Computed values

## HfMoN2 [P-3m1]
DFT (PBEsol) results
lowest optical phonon at the zone centre (negative if imaginary): 157.2 cm⁻¹

## TiSn3Te8 [R-3m]
LAK results
density of states within about 0.4 eV of the Fermi level: 0.612 states/eV per atom

## LiF2H [R-3m], (0001)-plane biaxial strain: +2%
SCAN results
energy relative to the unstrained cell: 1.001 meV/atom
mean in-plane stress, positive in tension: 1.770 GPa

## Co5O8 [F-43m]
DFT-LDA results
remark: doubtful
density of states within about 0.4 eV of the Fermi level: 0.706 states/eV per atom
spin polarisation near the Fermi level: -52.09 %